{"formula": "alpha-alumina", "case": "Sr-for-Al substitution (Sr_Al), q = -1, Sr relaxed off-site, no electron–phonon scattering, defect density 1e20 cm⁻³, isotropic average", "xc": "PBEsol (partly with r2SCAN force constants) + T-matrix and Boltzmann transport", "remark": "the same calculation in r2SCAN missed its lab check on dopants that give free carriers; the defect's scattering is probably a little low", "lattice thermal conductivity at room temperature with a boundary scattering length of 20 nm [W/(m·K)]": 10.1, "lattice thermal conductivity at room temperature with a boundary scattering length of 100 nm [W/(m·K)]": 15.3, "lattice thermal conductivity at room temperature with a boundary scattering length of 1000 nm [W/(m·K)]": 21.6}